First-principles data

formula & space group & case & functional & substitution energy [eV] \\
\hline
Mg2CdHgTe4 & Amm2 & Bi substituting for Te (next to 1 Cd, 1 Hg and 2 Mg), 1 in 16 & r2SCAN meta-GGA & 2.32 \\
La4Ti3O12 & R-3 & S substituting for O (4-fold site), 1 in 24 & HSE06 hybrid DFT & 3.36 \\